DFT results

compound; symmetry; case; theory; remark; result; expt.
Sc2Te2S; No. 166; -; HSE06+D3; -; "ρ 4.789 g cm⁻³; average nearest-neighbour interatomic distance 2.781 Å; length of lattice vector a 3.917 Å; lattice parameter c 29.54 Å; average distance from the Sc site to its 6 nearest neighbors 2.785 Å"; -
intermetallic Mg3PtPd8; No. 166; -; r²SCAN; -; "average DOS within approximately ±0.4 eV of the Fermi level 0.598 states/eV per atom; isotropic shear modulus μ (Hill approximation) 31.10 GPa; VRH-averaged elastic modulus E 86.86 GPa; elastic stiffness constant C11 207.4 GPa; elastic stiffness constant C12 116.2 GPa; elastic stiffness constant C13 93.54 GPa"; -
wurtzite-derived beryllium silicon nitride; -; -; DFT-LDA; -; calculated lowest direct bandgap 5.125 eV; -
intermetallic AgInSn; No. 216; -; HSE; -; average volume per atom 26.0 Å3/atom; -
Zn7S3Se4; No. 44; ε_biax = -0.5% in the (001) plane; GGA-PBEsol; -; "hole conductivity effective mass (directional harmonic mean) 0.301 m₀; strain energy E_s 0.347 meV per atom; mean in-plane normal stress in the tension-positive convention -0.429 GPa"; -
Ti3Fe4Ga; P4/mmm; -; SCAN; -; formation enthalpy -0.32 eV per atom; -
Hf4InC2Sb; No. 187; -; TPSS; doubtful: the average over energy may be far from the value at the Fermi level itself, and can even change the other way; average DOS within approximately ±0.2 eV of the Fermi level 0.334 states/eV per atom; -
rock-salt potassium bromide; -; [111] axis strained uniaxially by +1.5%; r²SCAN; -; calculated E_g 5.07 eV; unstrained KBr (NaCl structure, Fm-3m): band gap = 7.5 eV (approximate value)